According to BEEF-vdW on rev-vdW-DF2 geometries, an ordered monolayer of the phosphonic acid C7H9O3P (R-PO(OH)2 → RPO3H* + ½ H2, R = benzyl) on bare (111)-oriented nickel surface (4.81 × 10¹⁴ molecules/cm², 2 per cell) (remark: not checked against measurements; uncertain by about 0.2 μB) has a spin moment change Δms of the FM slab on coating of 0.2 μB per molecule.

According to r2SCAN+rVV10 on rev-vdW-DF2 geometries, an ordered monolayer of the thiol C12H26S (R-SH → RS* + ½ H2, R = dodecyl) on bare (0001)-oriented cobalt surface (4.76 × 10¹⁴ molecules/cm², 1 per cell) (remark: not checked against measurements; uncertain by about 0.2 μB) has a spin moment change Δms of the FM slab on coating of 0.0 μB per molecule.